Simulation summary

FeCo4Ni4 (I4/mmm) | r²SCAN | density: 9.01 g cm⁻³ | energy relative to competing phases: 45 meV per atom | cohesive energy (E_coh): 4.71 eV per atom | total density of states (TDOS) at EF: 0.66 per eV per atom
RbC8 (Fddd) | r²SCAN | density: 2.51 g cm⁻³ | energy relative to competing phases: -22 meV per atom | cohesive energy (E_coh): 6.91 eV per atom | total density of states (TDOS) at EF: 0.19 per eV per atom
Nb4W2Mo3 (No. 164) | r²SCAN | density: 11.41 g cm⁻³ | energy relative to competing phases: 19 meV per atom | cohesive energy (E_coh): 6.60 eV per atom | total density of states (TDOS) at EF: 0.50 per eV per atom
Zr4GaN2 (No. 63) | r2SCAN+rVV10 | density: 7.06 g cm⁻³ | energy relative to competing phases: 36 meV per atom | cohesive energy (E_coh): 6.64 eV per atom | total density of states (TDOS) at EF: 0.34 per eV per atom
LiZnCl3 (No. 2), ISPIN = 1 | r2SCAN+rVV10 | density: 2.66 g cm⁻³ | cohesive energy (E_coh): 3.12 eV per atom
calcite-type InBO3 (R-3c) | r2SCAN+rVV10 | density: 5.54 g cm⁻³ | energy relative to competing phases: -95 meV per atom | cohesive energy (E_coh): 5.81 eV per atom
ε-AuSn2 | r2SCAN+rVV10 | density: 9.95 g cm⁻³ | energy relative to competing phases: -3 meV per atom | cohesive energy (E_coh): 3.69 eV per atom | total density of states (TDOS) at EF: 0.29 per eV per atom [measured: density 10.07 g/cm³ (ε, orthorhombic)]
Ni4Si (No. 65) | r²SCAN | density: 8.37 g cm⁻³ | energy relative to competing phases: 25 meV per atom | cohesive energy (E_coh): 4.98 eV per atom | total density of states (TDOS) at EF: 0.84 per eV per atom
DyZnGa (No. 194) | r²SCAN | density: 8.29 g cm⁻³ | energy relative to competing phases: 29 meV per atom | total density of states (TDOS) at EF: 0.38 per eV per atom
Sc2AsSe (I41/amd) | r²SCAN | density: 4.95 g cm⁻³ | energy relative to competing phases: 8 meV per atom | cohesive energy (E_coh): 5.12 eV per atom | total density of states (TDOS) at EF: 0.41 per eV per atom
Au2CdBi (No. 187) | r²SCAN | density: 12.59 g cm⁻³ | energy relative to competing phases: 27 meV per atom | cohesive energy (E_coh): 2.66 eV per atom | total density of states (TDOS) at EF: 0.30 per eV per atom
Ni8Zn (No. 139) | r²SCAN | density: 9.22 g cm⁻³ | energy relative to competing phases: 22 meV per atom | cohesive energy (E_coh): 4.33 eV per atom | total density of states (TDOS) at EF: 1.10 per eV per atom
BaLaMgRuO6 (No. 82) | r²SCAN | density: 6.53 g cm⁻³ | energy relative to competing phases: 14 meV per atom | cohesive energy (E_coh): 5.76 eV per atom
LiB6 (No. 221) | r²SCAN | density: 1.70 g cm⁻³ | cohesive energy (E_coh): 5.54 eV per atom | total density of states (TDOS) at EF: 0.144 per eV per atom
LaRhCu (Imma) | revTPSS | density: 9.51 g cm⁻³ | total density of states (TDOS) at EF: 0.46 per eV per atom
Li5In4 (No. 164) | r²SCAN | density: 4.72 g cm⁻³ | energy relative to competing phases: -4 meV per atom | cohesive energy (E_coh): 2.32 eV per atom | total density of states (TDOS) at EF: 0.15 per eV per atom